Calculated properties

Task: estimate the HSE06 + spin-orbit coupling result for the In0.1875Al0.125Ga0.6875As/Al0.125Ga0.875As0.6875Sb0.3125 heterojunction, strained to GaAs (001).
Answer: conduction band offset of Al0.125Ga0.875As0.6875Sb0.3125 with respect to In0.1875Al0.125Ga0.6875As 0.229 eV, valence band offset of In0.1875Al0.125Ga0.6875As with respect to Al0.125Ga0.875As0.6875Sb0.3125 -0.403 eV, calculated band gap of In0.1875Al0.125Ga0.6875As 1.23 eV and calculated band gap of Al0.125Ga0.875As0.6875Sb0.3125 1.06 eV

Q: What does HSE06 + spin-orbit coupling give for In0.9375Al0.0625As0.3125P0.6875/ZnSe0.25Te0.75 on InAs0.5P0.5(110) (remark: this method failed a lab check: barrier for electrons)?
A: The conduction band offset of ZnSe0.25Te0.75 with respect to In0.9375Al0.0625As0.3125P0.6875 is 0.916 eV.

Task: estimate the HSE06 + spin-orbit coupling result for In0.5625Ga0.4375As/In0.4375Al0.4375Ga0.125As on InP(001).
Answer: conduction band offset of In0.4375Al0.4375Ga0.125As with respect to In0.5625Ga0.4375As 0.460 eV, valence band offset of In0.5625Ga0.4375As with respect to In0.4375Al0.4375Ga0.125As 0.232 eV, calculated band gap of In0.5625Ga0.4375As 0.601 eV and calculated band gap of In0.4375Al0.4375Ga0.125As 1.29 eV

Q: What does HSE06 + spin-orbit coupling give for In0.625Ga0.375As/In0.375Al0.625As0.5625Sb0.4375 on InP(001)?
A: The conduction band offset of In0.375Al0.625As0.5625Sb0.4375 with respect to In0.625Ga0.375As is 0.949 eV, the valence band offset of In0.625Ga0.375As with respect to In0.375Al0.625As0.5625Sb0.4375 is -0.213 eV, the calculated band gap of In0.625Ga0.375As is 0.536 eV and the calculated band gap of In0.375Al0.625As0.5625Sb0.4375 is 1.27 eV.

Q: What does HSE06 + spin-orbit coupling give for Zn0.4375Cd0.5625Se/Zn0.3125Mg0.6875S0.0625Se0.9375 on Zn0.625Cd0.375Se(001)?
A: The conduction band offset of Zn0.3125Mg0.6875S0.0625Se0.9375 with respect to Zn0.4375Cd0.5625Se is 0.770 eV, the valence band offset of Zn0.4375Cd0.5625Se with respect to Zn0.3125Mg0.6875S0.0625Se0.9375 is 0.620 eV, the calculated band gap of Zn0.4375Cd0.5625Se is 1.67 eV and the calculated band gap of Zn0.3125Mg0.6875S0.0625Se0.9375 is 3.06 eV.

Q: What does HSE06 + spin-orbit coupling give for the Ge1−xSnx (x = 0.125)/Si1−xSnx (x = 0.09375) heterojunction, strained to Ge0.9Sn0.1 (110)?
A: The conduction band offset of Si0.90625Sn0.09375 with respect to Ge0.875Sn0.125 is -0.150 eV, the valence band offset of Ge0.875Sn0.125 with respect to Si0.90625Sn0.09375 is 0.490 eV, the calculated band gap of Ge0.875Sn0.125 is 0.295 eV and the calculated band gap of Si0.90625Sn0.09375 is 0.635 eV.

Q: What does HSE06 + spin-orbit coupling give for the GaAs1−xSbx (x = 0.9375)/AlAs heterojunction, strained to Al0.4375Ga0.5625As0.5625Sb0.4375 (110)?
A: The conduction band offset of AlAs with respect to GaAs0.0625Sb0.9375 is 0.0760 eV, the valence band offset of GaAs0.0625Sb0.9375 with respect to AlAs is 1.36 eV, the calculated band gap of GaAs0.0625Sb0.9375 is 0.388 eV and the calculated band gap of AlAs is 1.82 eV.

Q: What does HSE06 + spin-orbit coupling give for the InxGa1−xAs (x = 0.75)/In0.625Al0.3125Ga0.0625As heterojunction, strained to InP (001)?
A: The conduction band offset of In0.625Al0.3125Ga0.0625As with respect to In0.75Ga0.25As is 0.387 eV, the valence band offset of In0.75Ga0.25As with respect to In0.625Al0.3125Ga0.0625As is 0.195 eV, the calculated band gap of In0.75Ga0.25As is 0.448 eV and the calculated band gap of In0.625Al0.3125Ga0.0625As is 1.03 eV.

Task: estimate the a dielectric-dependent hybrid + spin-orbit coupling result for the LaAlxY1−xO3 (x = 0.25)/LaScO3 heterojunction, strained to LaScO3 (001) (remark: this method failed a lab check: barrier for electrons).
Answer: conduction band offset of LaScO3 with respect to LaAl0.25Y0.75O3 -0.551 eV

Task: estimate the HSE06 + spin-orbit coupling result for MgSe0.75Te0.25/MgTe on Zn0.625Cd0.375Te(001).
Answer: conduction band offset of MgTe with respect to MgSe0.75Te0.25 0.633 eV, valence band offset of MgSe0.75Te0.25 with respect to MgTe -0.404 eV, calculated band gap of MgSe0.75Te0.25 2.79 eV and calculated band gap of MgTe 3.02 eV

Q: What does HSE06 + spin-orbit coupling give for Si0.09375Ge0.90625/Si0.4375Ge0.5625 on Si0.375Ge0.625(001)?
A: The conduction band offset of Si0.4375Ge0.5625 with respect to Si0.09375Ge0.90625 is -0.213 eV, the valence band offset of Si0.09375Ge0.90625 with respect to Si0.4375Ge0.5625 is 0.340 eV, the calculated band gap of Si0.09375Ge0.90625 is 0.802 eV and the calculated band gap of Si0.4375Ge0.5625 is 0.929 eV.

Task: estimate the a dielectric-dependent hybrid + spin-orbit coupling result for NaSbO3/K0.5Na0.5TaO3 on SrTiO3(001) (remark: this method failed a lab check: barrier for electrons).
Answer: conduction band offset of K0.5Na0.5TaO3 with respect to NaSbO3 1.25 eV

Task: estimate the HSE06 + spin-orbit coupling result for the GaAs1−xPx (x = 0.0625)/In0.0625Al0.9375As0.0625P0.9375 heterojunction, strained to GaAs (001).
Answer: conduction band offset of In0.0625Al0.9375As0.0625P0.9375 with respect to GaAs0.9375P0.0625 -0.276 eV, valence band offset of GaAs0.9375P0.0625 with respect to In0.0625Al0.9375As0.0625P0.9375 0.840 eV, calculated band gap of GaAs0.9375P0.0625 1.35 eV and calculated band gap of In0.0625Al0.9375As0.0625P0.9375 1.92 eV

Task: estimate the HSE06 + spin-orbit coupling result for the InAs/In0.625Al0.375As0.8125Sb0.1875 heterojunction, strained to In0.81Al0.19As (001).
Answer: conduction band offset of In0.625Al0.375As0.8125Sb0.1875 with respect to InAs 0.515 eV, calculated band gap of InAs 0.313 eV and calculated band gap of In0.625Al0.375As0.8125Sb0.1875 0.801 eV

Task: estimate the HSE06 + spin-orbit coupling result for the InxGa1−xAs (x = 0.625)/Al0.375Ga0.625As0.5Sb0.5 heterojunction, strained to In0.125Al0.875As (001).
Answer: conduction band offset of Al0.375Ga0.625As0.5Sb0.5 with respect to In0.625Ga0.375As 0.894 eV, valence band offset of In0.625Ga0.375As with respect to Al0.375Ga0.625As0.5Sb0.5 -0.247 eV, calculated band gap of In0.625Ga0.375As 0.583 eV and calculated band gap of Al0.375Ga0.625As0.5Sb0.5 1.23 eV

Q: What does a dielectric-dependent hybrid + spin-orbit coupling give for La0.5Bi0.5Al0.25Sc0.75O3/NaNbO3 on NaNbO3(001) (remark: this method failed a lab check: barrier for electrons)?
A: The conduction band offset of NaNbO3 with respect to La0.5Bi0.5Al0.25Sc0.75O3 is -0.972 eV.

Q: What does HSE06 + spin-orbit coupling give for the In0.25Ga0.75As0.1875Sb0.8125/In0.25Al0.75As0.1875Sb0.8125 heterojunction, strained to AlSb (001)?
A: The conduction band offset of In0.25Al0.75As0.1875Sb0.8125 with respect to In0.25Ga0.75As0.1875Sb0.8125 is 0.794 eV, the valence band offset of In0.25Ga0.75As0.1875Sb0.8125 with respect to In0.25Al0.75As0.1875Sb0.8125 is 0.359 eV, the calculated band gap of In0.25Ga0.75As0.1875Sb0.8125 is 0.260 eV and the calculated band gap of In0.25Al0.75As0.1875Sb0.8125 is 1.41 eV.

Task: estimate the HSE06 + spin-orbit coupling result for the ZnxCd1−xSe (x = 0.625)/MgS1−xTex (x = 0.0625) heterojunction, strained to Zn0.625Cd0.375Se (001).
Answer: conduction band offset of MgS0.9375Te0.0625 with respect to Zn0.625Cd0.375Se 0.935 eV, valence band offset of Zn0.625Cd0.375Se with respect to MgS0.9375Te0.0625 0.773 eV, calculated band gap of Zn0.625Cd0.375Se 1.85 eV and calculated band gap of MgS0.9375Te0.0625 3.56 eV

Task: estimate the HSE06 + spin-orbit coupling result for the In0.375Ga0.625As0.0625Sb0.9375/InxGa1−xSb (x = 0.0625) heterojunction, strained to In0.125Al0.875Sb (001).
Answer: conduction band offset of In0.0625Ga0.9375Sb with respect to In0.375Ga0.625As0.0625Sb0.9375 0.0967 eV, valence band offset of In0.375Ga0.625As0.0625Sb0.9375 with respect to In0.0625Ga0.9375Sb -0.0192 eV, calculated band gap of In0.375Ga0.625As0.0625Sb0.9375 0.246 eV and calculated band gap of In0.0625Ga0.9375Sb 0.324 eV

Q: What does a dielectric-dependent hybrid + spin-orbit coupling give for the PbTiO3/SrHfxSn1−xO3 (x = 0.25) heterojunction, strained to GdScO3 (001) (remark: this method failed a lab check: barrier for electrons)?
A: The conduction band offset of SrHf0.25Sn0.75O3 with respect to PbTiO3 is 1.39 eV.

Task: estimate the a dielectric-dependent hybrid + spin-orbit coupling result for the β-Al0.25In0.25Ga1.5O3/β-Al1.5In0.25Ga0.25O3 heterojunction, strained to β-Al0.5Ga1.5O3 (−201).
Answer: conduction band offset of β-Al1.5In0.25Ga0.25O3 with respect to β-Al0.25In0.25Ga1.5O3 0.911 eV, calculated band gap of β-Al0.25In0.25Ga1.5O3 5.12 eV and calculated band gap of β-Al1.5In0.25Ga0.25O3 6.34 eV

Q: What does HSE06 + spin-orbit coupling give for the InxGa1−xSb (x = 0.625)/In0.4375Al0.375Ga0.1875Sb heterojunction, strained to In0.25Al0.75Sb (001)?
A: The conduction band offset of In0.4375Al0.375Ga0.1875Sb with respect to In0.625Ga0.375Sb is 0.424 eV, the valence band offset of In0.625Ga0.375Sb with respect to In0.4375Al0.375Ga0.1875Sb is 0.209 eV, the calculated band gap of In0.625Ga0.375Sb is 0.177 eV and the calculated band gap of In0.4375Al0.375Ga0.1875Sb is 0.811 eV.

Q: What does HSE06 + spin-orbit coupling give for In0.5625Al0.1875Ga0.25As/AlAs0.5Sb0.5 on InP(001)?
A: The conduction band offset of AlAs0.5Sb0.5 with respect to In0.5625Al0.1875Ga0.25As is 0.757 eV, the valence band offset of In0.5625Al0.1875Ga0.25As with respect to AlAs0.5Sb0.5 is -0.0722 eV, the calculated band gap of In0.5625Al0.1875Ga0.25As is 0.882 eV and the calculated band gap of AlAs0.5Sb0.5 is 1.57 eV.

Q: What does HSE06 + spin-orbit coupling give for the InxGa1−xAs (x = 0.5625)/Al0.5625Ga0.4375As0.625Sb0.375 heterojunction, strained to In0.375Al0.625As (001)?
A: The conduction band offset of Al0.5625Ga0.4375As0.625Sb0.375 with respect to In0.5625Ga0.4375As is 0.955 eV, the valence band offset of In0.5625Ga0.4375As with respect to Al0.5625Ga0.4375As0.625Sb0.375 is -0.0586 eV, the calculated band gap of In0.5625Ga0.4375As is 0.625 eV and the calculated band gap of Al0.5625Ga0.4375As0.625Sb0.375 is 1.52 eV.

Q: What does HSE06 + spin-orbit coupling give for the In0.5Al0.375Ga0.125As/InxAl1−xAs (x = 0.625) heterojunction, strained to InP (001)?
A: The conduction band offset of In0.625Al0.375As with respect to In0.5Al0.375Ga0.125As is -0.0126 eV, the valence band offset of In0.5Al0.375Ga0.125As with respect to In0.625Al0.375As is -0.0327 eV, the calculated band gap of In0.5Al0.375Ga0.125As is 1.19 eV and the calculated band gap of In0.625Al0.375As is 1.15 eV.

Task: estimate the a dielectric-dependent hybrid + spin-orbit coupling result for the NaSbO3/BiAlO3 heterojunction, strained to LSAT (001) (remark: this method failed a lab check: barrier for electrons).
Answer: conduction band offset of BiAlO3 with respect to NaSbO3 0.559 eV

Task: estimate the a dielectric-dependent hybrid + spin-orbit coupling result for PbTiO3/SrSnO3 on Ba0.5Pb0.5TiO3(001) (remark: this method failed a lab check: barrier for electrons).
Answer: conduction band offset of SrSnO3 with respect to PbTiO3 0.246 eV

Task: estimate the a dielectric-dependent hybrid + spin-orbit coupling result for the K0.5Na0.5Ta0.5Sb0.5O3/PbTiO3 heterojunction, strained to NdScO3 (001) (remark: this method failed a lab check: barrier for electrons).
Answer: conduction band offset of PbTiO3 with respect to K0.5Na0.5Ta0.5Sb0.5O3 -1.03 eV

Task: estimate the HSE06 + spin-orbit coupling result for the In0.4375Ga0.5625As0.9375Sb0.0625/In0.375Al0.125Ga0.5As0.625Sb0.375 heterojunction, strained to InP (001).
Answer: conduction band offset of In0.375Al0.125Ga0.5As0.625Sb0.375 with respect to In0.4375Ga0.5625As0.9375Sb0.0625 0.302 eV, valence band offset of In0.4375Ga0.5625As0.9375Sb0.0625 with respect to In0.375Al0.125Ga0.5As0.625Sb0.375 -0.231 eV, calculated band gap of In0.4375Ga0.5625As0.9375Sb0.0625 0.539 eV and calculated band gap of In0.375Al0.125Ga0.5As0.625Sb0.375 0.611 eV

Q: What does HSE06 + spin-orbit coupling give for the In0.3125Ga0.6875As0.3125Sb0.6875/InxAl1−xAs (x = 0.0625) heterojunction, strained to InP (001)?
A: The conduction band offset of In0.0625Al0.9375As with respect to In0.3125Ga0.6875As0.3125Sb0.6875 is 0.215 eV, the valence band offset of In0.3125Ga0.6875As0.3125Sb0.6875 with respect to In0.0625Al0.9375As is 1.10 eV and the calculated band gap of In0.0625Al0.9375As is 1.66 eV.

Task: estimate the HSE06 + spin-orbit coupling result for In0.125Ga0.875As0.1875Sb0.8125/In0.25Al0.1875Ga0.5625As0.25Sb0.75 on GaSb(001).
Answer: conduction band offset of In0.25Al0.1875Ga0.5625As0.25Sb0.75 with respect to In0.125Ga0.875As0.1875Sb0.8125 0.159 eV, valence band offset of In0.125Ga0.875As0.1875Sb0.8125 with respect to In0.25Al0.1875Ga0.5625As0.25Sb0.75 0.118 eV, calculated band gap of In0.125Ga0.875As0.1875Sb0.8125 0.355 eV and calculated band gap of In0.25Al0.1875Ga0.5625As0.25Sb0.75 0.632 eV

Task: estimate the HSE06 + spin-orbit coupling result for In0.3125Ga0.6875As/In0.4375Al0.5625As0.125P0.875 on In0.125Ga0.875As(001).
Answer: conduction band offset of In0.4375Al0.5625As0.125P0.875 with respect to In0.3125Ga0.6875As 0.458 eV, valence band offset of In0.3125Ga0.6875As with respect to In0.4375Al0.5625As0.125P0.875 0.744 eV, calculated band gap of In0.3125Ga0.6875As 0.848 eV and calculated band gap of In0.4375Al0.5625As0.125P0.875 2.05 eV